First-principles data

r2SCAN meta-GGA gives Sr(SCN)2 in C2/c a hole polaron coupling constant α of 5.6 and an electron polaron coupling constant α of 5.4.
r2SCAN meta-GGA predicts that magnesium hydrogen selenite in P2₁/c has a hole polaron coupling constant α of 7.1 and an electron polaron coupling constant α of 3.4.
r2SCAN meta-GGA gives MgBe2Se3 in Cc a hole polaron coupling constant α of 0.96 and an electron polaron coupling constant α of 0.63.
r2SCAN meta-GGA gives ordered GaSb₀.₇₅As₀.₂₅ in I4̄2m a hole polaron coupling constant α of 0.069 and an electron polaron coupling constant α of 0.023.
r2SCAN meta-GGA predicts that InSiTe₃ in P3̄1m has a hole polaron coupling constant α of 0.58 and an electron polaron coupling constant α of 0.48.
r2SCAN meta-GGA gives stannite-type copper zinc germanium sulfide a hole polaron coupling constant α of 0.46 and an electron polaron coupling constant α of 0.23.
r2SCAN meta-GGA predicts that Cu2BeSiS4 in I-42m has a hole polaron coupling constant α of 0.52 and an electron polaron coupling constant α of 0.41.
r2SCAN meta-GGA gives ordered Ge₀.₅Si₀.₅O₂ in P3₁21 a hole polaron coupling constant α of 7.1 and an electron polaron coupling constant α of 1.8.
r2SCAN meta-GGA predicts that Cu2MgSiSe4 in Pmn21 has a hole polaron coupling constant α of 0.57 and an electron polaron coupling constant α of 0.25.
r2SCAN meta-GGA predicts that cadmium diarsenide in I4₁22 has a hole polaron coupling constant α of 0.37 and an electron polaron coupling constant α of 0.41.
r2SCAN meta-GGA gives thulium actinium tungsten nitride (TmAcW₂N₆) in C2/c a hole polaron coupling constant α of 1.7 and an electron polaron coupling constant α of 2.0.
r2SCAN meta-GGA predicts that scheelite-type LiBiF₄ has a hole polaron coupling constant α of 10 and an electron polaron coupling constant α of 6.5.
r2SCAN meta-GGA predicts that chalcopyrite silver aluminum selenide has a hole polaron coupling constant α of 0.90 and an electron polaron coupling constant α of 0.40.
r2SCAN meta-GGA gives BaCuSi2P3 in P21/m a hole polaron coupling constant α of 0.89 and an electron polaron coupling constant α of 0.79.
r2SCAN meta-GGA gives tribarium silicate in I4/mcm a hole polaron coupling constant α of 6.1 and an electron polaron coupling constant α of 6.4.
r2SCAN meta-GGA predicts that orthorhombic ruthenium ditelluride has a hole polaron coupling constant α of 0.21 and an electron polaron coupling constant α of 0.30.
r2SCAN meta-GGA predicts that hafnium tin oxide (Hf₃SnO₈) in P2 has a hole polaron coupling constant α of 5.1 and an electron polaron coupling constant α of 2.5.
r2SCAN meta-GGA gives luzonite Ga₀.₇₅Al₀.₂₅As a hole polaron coupling constant α of 0.18 and an electron polaron coupling constant α of 0.079.
r2SCAN meta-GGA gives 3R-MoSeS in R3m a hole polaron coupling constant α of 0.027 and an electron polaron coupling constant α of 0.024.
r2SCAN meta-GGA gives wurtzite ZnTe in P63mc a hole polaron coupling constant α of 0.51 and an electron polaron coupling constant α of 0.24.
r2SCAN meta-GGA gives ordered Ga₀.₅Al₁.₅O₃ in R3̄ a hole polaron coupling constant α of 5.0 and an electron polaron coupling constant α of 1.6.
r2SCAN meta-GGA gives Li2O in Fm-3m a hole polaron coupling constant α of 4.2 and an electron polaron coupling constant α of 1.9.
r2SCAN meta-GGA gives CuAu-ordered In₀.₅Ga₀.₅P in P4̄m2 a hole polaron coupling constant α of 0.24 and an electron polaron coupling constant α of 0.13.
r2SCAN meta-GGA predicts that magnesium molybdenum nitride (Mg₃MoN₄) in Pmn2₁ has a hole polaron coupling constant α of 1.9 and an electron polaron coupling constant α of 2.4.
r2SCAN meta-GGA gives ordered Ge₀.₁₂₅Si₀.₈₇₅ in P4̄3m a hole polaron coupling constant α of 0.00017 and an electron polaron coupling constant α of 0.00015.
r2SCAN meta-GGA predicts that CeHf3O8 in P-1 has a hole polaron coupling constant α of 4.1.
r2SCAN meta-GGA predicts that stannite Cu2ZnSiTe4 in I-42m has a hole polaron coupling constant α of 0.16 and an electron polaron coupling constant α of 0.12.
r2SCAN meta-GGA gives yttrium tungsten oxide (Y₆WO₁₂) in R3̄ a hole polaron coupling constant α of 5.1 and an electron polaron coupling constant α of 8.2.
r2SCAN meta-GGA gives Rb4AuICl2 in P2/m a hole polaron coupling constant α of 8.5 and an electron polaron coupling constant α of 4.2.
r2SCAN meta-GGA predicts that magnesium indium aluminum fluoride (MgInAlF₆) in P312 has a hole polaron coupling constant α of 9.8 and an electron polaron coupling constant α of 7.6.
r2SCAN meta-GGA gives silver magnesium indium telluride (AgMg₂InTe₄) in I4̄2m a hole polaron coupling constant α of 0.79 and an electron polaron coupling constant α of 0.36.
r2SCAN meta-GGA gives chalcopyrite MgSnSb₂ a hole polaron coupling constant α of 0.13 and an electron polaron coupling constant α of 0.069.